A15 AlV3 was studied in DFT (PBEsol), where its density of states N(E) averaged over approximately E_F ± 0.2 eV equals 1.842 states/eV per atom, its spin polarization P close to the Fermi level equals 1.81 % and its maximum site-projected spin moment equals 0.125 μB.
Ga4As3Bi (Pmm2, orthorhombic) (ε_biax = -0.75% in the (001) plane) was studied in DFT (PBEsol), where its density of states N(E) averaged over approximately E_F ± 0.2 eV equals 0.023 states/eV per atom, its energy relative to the unstrained structure equals 0.948 meV per atom and its average of the two in-plane principal stresses (tension taken as positive) equals -0.741 GPa.
strontium ruthenium tin oxide (Sr2RuSnO6) (C2/m, monoclinic) was studied in DFT (PBE), where its density of states N(E) averaged over approximately E_F ± 0.2 eV equals 0.502 states/eV per atom, its spin polarization P close to the Fermi level equals -99.88 % and its maximum site-projected spin moment equals 1.396 μB.
Within PBE+D3(BJ), P (Cmce, orthorhombic) (ε_biax = +1.6% in the (010) plane) is found to have a density of states N(E) averaged over approximately E_F ± 0.2 eV of 0.040 states/eV per atom, an energy relative to the unstrained structure of 4.470 meV per atom and an average of the two in-plane principal stresses (tension taken as positive) of 2.529 GPa.
Within DFT-LDA, the Mn-Pt-Pd-Ni compound MnPtPdNi (Pmmm, orthorhombic) (shear strain of +3.6% between the [001] and [100] directions) is found to have a density of states N(E) averaged over approximately E_F ± 0.2 eV of 1.095 states/eV per atom, a Fermi-surface average of v_F of 2.819 10⁵ m/s, a spin polarization P close to the Fermi level of 19.00 % and a maximum site-projected spin moment of 3.293 μB.
bcc Fe was studied in DFT (PBE), where its density of states N(E) averaged over approximately E_F ± 0.2 eV equals 0.956 states/eV per atom, its Fermi-surface average of v_F equals 3.899 10⁵ m/s, its spin polarization P close to the Fermi level equals 44.99 % and its maximum site-projected spin moment equals 2.278 μB. In the lab, it shows an ordered moment of 2.22 μB (bcc, for Fe, polarised neutron diffraction).
Within DFT (PBEsol), copper zinc oxide (CuZnO2) (P3m1, trigonal) is found to have a density of states N(E) averaged over approximately E_F ± 0.2 eV of 0.682 states/eV per atom and a Fermi-surface average of v_F of 2.102 10⁵ m/s.
CrNbCN (P3m1, trigonal) was studied in DFT-LDA, where its density of states N(E) averaged over approximately E_F ± 0.2 eV equals 0.487 states/eV per atom and its Fermi-surface average of v_F equals 2.683 10⁵ m/s.
Within rev-vdW-DF2, SnSi3C2Ge2 (R3m, rhombohedral) is found to have a density of states N(E) averaged over approximately E_F ± 0.2 eV of 0.238 states/eV per atom.
C54 TiSi2 (Fddd) (+2.25% uniaxial strain along [010]) was studied in revPBE, where its density of states N(E) averaged over approximately E_F ± 0.2 eV equals 0.368 states/eV per atom.
tungsten molybdenum silicide (W2MoSi6) (Fmmm, orthorhombic) was studied in DFT-LDA (remark: doubtful), where its density of states N(E) averaged over approximately E_F ± 0.2 eV equals 0.091 states/eV per atom.
the Ni-Cu-Al compound Ni2CuAl3 (Pm, monoclinic) (ε_biax = +1.5% in the (100) plane) was studied in DFT (PBE), where its density of states N(E) averaged over approximately E_F ± 0.2 eV equals 0.409 states/eV per atom.